Computed values

CH3CH2CHCH2(ads) → CH3CHCHCH2(ads) + H(ads) on the Mo(110) surface | RPBE//rev-vdW-DF2 | E_TS − E_IS, with the adsorbed reactant as initial state 0.43 eV | E_TS relative to the gas-phase reactant -0.21 eV
gaseous WO2Cl2⁻, doublet, anion of: dichlorodioxotungsten | ωB97X-D3(BJ) | W–O interatomic distance (central atom to ligand) 1.725 angstrom | W–Cl interatomic distance (central atom to ligand) 2.367 angstrom | chlorine–tungsten–chlorine angle 90 degrees | smallest ∠(Cl–W–O) 112 degrees | largest angle subtended at W by Cl and O 113 degrees | oxygen–tungsten–oxygen angle 114 degrees
Ru (space group P63/mmc), I1 stacking fault on (0001), under 3% compressive strain along the plane's normal, counting the work against that constant stress | r2SCAN (remark: not checked against measurements) | planar fault energy 446 mJ/m²
gaseous SiMe(OEt)3, name: triethoxy(methyl)silane | ωB97M-V without VV10//ωB97X-D3(BJ) | permanent dipole moment (PDM) 1.35 D
β-Si3N4 (space group P63/m), O on N's site, 2c (on the threefold axis) N site, charge -1, no free-carrier scattering, 1e20 defects/cm³, averaged over directions | PBEsol (partly with r²SCAN force constants) + T-matrix and Boltzmann transport (remark: the same calculation in r2SCAN missed its lab check on dopants that give free carriers; the defect's scattering is probably a little low; this method makes the pure crystal's conductivity far too high) | k_L (T = 300 K, boundary scattering length 20 nm) 16.7 W m⁻¹ K⁻¹ | k_L (T = 300 K, boundary scattering length 100 nm) 33.1 W m⁻¹ K⁻¹ | k_L (T = 300 K, boundary scattering length 1000 nm) 62.2 W m⁻¹ K⁻¹
single V atom on defective monolayer h-BN (free-standing, 4-atom vacancy: one B and its three first neighbours), as adsorbed | r²SCAN+rVV10 | net Bader charge of V 0.83 e | Hirshfeld-partitioned spin magnetization on V 3.46 μ_B | total magnetic moment 5 μ_B | nearest-neighbor V–B distance 2.40 angstrom
ordered Hf0.5Zr0.5O2 (space group P2_1, monoclinic), substitutional germanium on the hafnium site (Ge_Hf), atomically ordered alloy | HSE06 (remark: the host's gap may be too narrow) | (0/2−) level relative to the valence band maximum 3.88 eV | (0/2−) level's depth below the conduction band minimum 1.86 eV
bulk SnO2 (P42/mnm) in which Hf substitutes for 4.17 mol% of the Sn (dopant density 1.1×10²¹ cm⁻³), periodically repeated neutral dopants, lattice constants fixed at the undoped r2SCAN values, no SOC | r2SCAN (remark: not checked against measurements) | free carriers per dopant in the host bands 0.00
bare TiN(100), bis(ethylcyclopentadienyl)ruthenium adsorbed on a full inhibitor layer of N,N-dimethylaniline (bound by PhNMe2 → C8H10N* + ½ H2; 2.2 per nm²), less one molecule per cell,, 1.78 nm² cell | transition-state theory on r²SCAN+rVV10 (remark: not checked against measurements; its electronic state is in doubt; with estimated vibrations) | Arrhenius activation energy for molecular desorption (250 °C) 1.25 eV | lg(A/s⁻¹) for desorption of the undissociated molecule, T = 250 °C 18.2 | log10 k_des (k_des in s⁻¹) for desorption of the intact molecule at 150 °C 3.3 | log10 k_des (k_des in s⁻¹) for desorption of the intact molecule at 250 °C 6.2 | log10 k_des (k_des in s⁻¹) for desorption of the intact molecule at 350 °C 8.1
gas-phase electron-impact dissociative ionization e + POI → PO⁺ + I + 2e | CCSD(T)//ωB97X-D3(BJ) (remark: not checked against measurements) | minimum energy thermochemically required for the reaction at 0 K 10.60 eV
Sn_3 cluster supported on a MoS2 monolayer, lowest-energy geometry found, no chemical reaction with the support | rev-vdW-DF2 (remark: the same calculation in r2SCAN+rVV10 missed its lab check; the program warned about an electronic state) | E_b = (E_slab + n E_atom − E_cluster/slab)/n 2.34 eV
cleavage of hydrogen from surface-bound CH2CH, with CH2C and H both staying adsorbed, on θ-CuAl2(001) terminated by aluminum | harmonic transition-state theory on RPBE//rev-vdW-DF2 | log10 of the forward rate constant in s⁻¹ at 200 °C 1.4 | log10 of the forward rate constant in s⁻¹ at 300 °C 3.5 | log10 of the forward rate constant in s⁻¹ at 400 °C 5.0 | base-10 logarithm of the per-site reverse rate constant in s⁻¹ at 300 °C and unit coverages 9.5
ZnGaInO4 (space group P2/m, monoclinic), substitutional chromium on the gallium site (Cr_Ga), ordered cations, spin moment of 1 μB in the +2 charge state and 2 μB in the +1 charge state | r2SCAN | configuration coordinate displacement ΔQ for the +2/+1 transition 2.24 amu^½ Å | max. atomic displacement, +2/+1 0.15 angstrom
CoCl2* + SiI3* -> CoCl* + SiClI3* on Si-terminated CoSi2 (111) | r²SCAN+rVV10//rev-vdW-DF2 (remark: this method puts whole depositions too far uphill) | energy change of the surface reaction, each species adsorbed on its own 1.18 eV
clean NiAl(110) surface, Si atom (bonded to 2 Cl, and to 2 Ni of the surface) of intact adsorbed SiH2Cl2, surface concentration Γ = 1.08 nm⁻² | PBEsol ΔSCF on r²SCAN+rVV10 geometries (remark: not checked against measurements; partly dissociated, with a bond stretched by over 18%) | E_B(Si 2p3/2) + Φ(adsorbate-free surface) − E_B(Si 2p3/2, Si bonded to 2 H and 2 Cl in SiH2Cl2 gas) -2.52 eV
CH3Br adsorbate on Al-terminated γ-TiAl (110) | rev-vdW-DF2 | d_min(Br–Al), adsorbate Br to surface Al 2.91 angstrom | d_C–H of the adsorbed species 1.09 angstrom | d_C–Br of the adsorbed species 1.97 angstrom
a-SiO2 with an OH site density of 4.1 sites/nm², reaction [C2H3O2]* + HfCl4 → Cl* + [C2H3O2]HfCl3 at a full inhibitor layer of acetic acid (bound by AcOH + OH* → C2H3O2* + H2O; 3.4 per nm²), less one molecule per cell,, 1.45 nm² surface unit cell | r²SCAN+rVV10 (remark: not checked against measurements; one patch of a glass that a learned potential made; the slab has a lower form) | apparent activation energy relative to the separated reactants 0.18 eV | activation energy from the adsorbed state 1.45 eV | ΔE, separated reactants → adsorbed products -0.86 eV | reaction energy from the separated reactants to the separated products 0.06 eV
pair of neutral Te and Ir atoms in vacuum, collision treated classically, repulsive wall only, lowest state found, as a function of relative translational energy | scalar-relativistic Hartree-Fock (remark: not checked against measurements) | cross section for momentum transfer at an energy of 100 eV 5.81 Å² | cross section for momentum transfer at an energy of 300 eV 3.82 Å² | cross section for momentum transfer at an energy of 1000 eV 2.20 Å² | cross section for momentum transfer at an energy of 3000 eV 1.24 Å²
Cu substituting for Si at the Σ5 (001) twist grain boundary in diamond-cubic Si, most stable site, charge 0, one solute atom per 1.48 nm² | r2SCAN | shortest Cu-Si distance from the solute 2.27 angstrom | Cu solute charge from Bader analysis -0.36 e | Hirshfeld-projected local moment on the Cu impurity atom 0.11 μ_B | atomic volume of the Cu solute (Voronoi) 16.5 Å³
clean GaN(10-10) surface, Cl atom (bonded to Ga of the surface) of reacted SiH2Cl2 (split into ClH2Si (on Ga and N) and Cl (on Ga)), surface concentration Γ = 1.01 nm⁻² | PBEsol ΔSCF on r²SCAN+rVV10 geometries (remark: not checked against measurements; other products may be lower) | Cl 2p3/2 binding energy shift relative to Cl bonded to Si in gas-phase SiH2Cl2 -2.65 eV
amorphous Ga-Zn oxide (Ga:Zn = 1:1), O atom (bonded to 2 Ga and 1 Zn; 3.06 Å from the defect) at an O vacancy holding one H (charge -1; as H on metal; the missing O was bonded to 1 Ga and 3 Zn; nearest metals Ga at 1.5 Å, Zn at 1.7 Å, Zn at 1.8 Å, Zn at 2.0 Å and Ga at 3.3 Å) | r2SCAN (remark: not checked against measurements; a learned potential made the glass; metals trap two of the electrons, and in HSE06 such forms are almost never as stable as charge +1; without the cell's charged background, about 0.2 eV higher per unit of positive charge; with the core hole its sign may differ) | initial-state O 1s core-level binding energy shift relative to the O average in the defect-free film -0.12 eV | initial-state oxygen 1s core-electron binding energy minus that of the same atom without the defect -0.27 eV
a parallel bilayer of PtS2 on H-MoTe2 with its upper layer shifted 5/12 of the cell's long diagonal from AbA AbC stacking, sites lettered from the bottom, anions in capitals, strained to a common lattice, AbA BcA is at 1/3 | r²SCAN+rVV10 (remark: not checked against measurements) | E_rel (reference: AbA BcA stacking) 15.83 meV per unit cell | interlayer separation measured between the facing planes of atoms 3.249 angstrom | electrostatic potential of the top vacuum region relative to the bottom one -331.6 mV
aqueous reaction C2H10O3Si3 (SMILES C[Si]1(C)O[SiH2]O[SiH2]O1) + H2O → Si(OH)(CH3)2(OSiH2OSiH2OH), 1 M undissociated species in pure water, implicit solvent only | DLPNO-CCSD(T)/CBS//B3LYP-D4 plus ωB97M-V/SMD solvation (remark: checked against only a few measurements) | Δ_rG(25 °C) 16.1 kJ/mol
a-HfF4, reaction HfI3* + F* → Hf vacancy + HfFI3(g) at a top Hf atom (originally bonded to 6 F), surface unit cell of 1.39 nm² | rev-vdW-DF2//r²SCAN+rVV10 (remark: not checked against measurements; a state may be metastable; one site of one small amorphous model) | E_des of the etch product 1.82 eV